First-principles data

Crystal & Symmetry & System & Theory & Remark & Elastic Debye temperature [K] & observed \\
\hline
OsRu₃As₈ & C2/m & - & PBEsol & - & 465.4 & - \\
ordered Sc₀.₇₅Ga₀.₂₅N & C2/m & - & PBEsol & - & 767.5 & - \\
Co₃Pt & Pm-3m & - & PBEsol & - & 427.8 & - \\
In₂GaSb₃ & Imm2 & - & PET-OMat-S (machine-learned potential) & - & 194.0 & - \\
SnTi₃S₈ & P-4 & - & GFN1-xTB (tight binding) & doubtful: it relaxed to a cell whose proportions differ from the given one's by over 8% & 165.3 & - \\
GeC₃ & P-4m2 & - & PBE & - & 1050 & - \\
ordered InP₀.₆As₀.₄ & I-4m2 & - & PBEsol & - & 268.4 & - \\
ordered Ge₀.₁₂₅Si₀.₈₇₅ & Pm & same cell size and shape as PbSi₇ & GFN1-xTB (tight binding) & - & 460.6 & - \\
Sr₆GaN₅ & P6₃/mcm & - & r2SCAN+D3(BJ) & - & 325.6 & - \\
rocksalt cadmium sulphide & - & - & MACE-MPA-0+D3(BJ) (machine-learned potential) & - & 294.2 & CdS (wurtzite, P63mc): Debye temperature 219.32 K (from elastic constants) \\
PbGe7 & Pmm2 & - & PBEsol & - & 277.4 & - \\
AlGa₂P₃ & Imm2 & at a pressure of 8 GPa & PBEsol & - & 456.7 & - \\
In3Ga2AlP6 & Cm & - & PET-MAD-S 1.6 (machine-learned potential) & - & 356.2 & - \\
Ga5P2AsSb2 & Cm & - & SevenNet-0 (machine-learned potential) & - & 241.8 & - \\
TaTiC₂ & P4/mmm & - & PBE & - & 696.3 & - \\
alpha-gallium(III) nitride & - & - & r2SCAN & - & 638.0 & Debye temperature 600 K (298 K) \\
In2GaPAs2 & P3m1 & - & r2SCAN & - & 288.3 & - \\
magnesium diboride & P6/mmm & same cell size and shape as HoB₂ & PBE & - & 787.7 & unstrained MgB2 (phase not stated): Debye temperature 1050 K (calorimetric, from fields 0-9 T, specific heat) \\
Ca₃SeTe₂ & P-6m2 & - & PBEsol & - & 259.2 & - \\
K₄GeCS₆ & P-62m & - & PBE & - & 199.1 & - \\
In₃PAsSb & Imm2 & - & PBEsol & - & 231.3 & - \\
TiNbC₂ & P4/mmm & - & PBE & - & 852.4 & - \\
tantalum mononitride & P6₃mc & - & PBE & - & 340.0 & - \\
Ti₂Sn₃O₁₀ & P4₂/mnm & - & MACE-MPA-0 (machine-learned potential) & - & 574.0 & - \\
zirconium ditelluride & Pa-3 & - & LDA & - & 196.1 & - \\
Ti2TaVSi4 & Pmmm & - & PBEsol & - & 461.8 & - \\
ordered Zr₀.₅Ti₀.₅CoSb & P-4m2 & - & PBEsol & - & 410.6 & - \\
In₂AlSb₃ & C222₁ & same cell size and shape as Ga₂AlSb₃ & r2SCAN & - & 223.1 & - \\
InGa4AlN6 & Cm & - & SevenNet-l3i5 (machine-learned potential) & - & 558.6 & - \\
Sn₃Ge₈C & Pm & - & GFN1-xTB (tight binding) & - & 221.8 & - \\
tin(II) sulfide & P-6m2 & - & PBEsol & - & 196.0 & SnS (Pnma): Debye temperature 198 K (from elastic constants, ultrasonic pulse echo) \\
TiIn & P4/mmm & - & PBEsol & - & 364.7 & - \\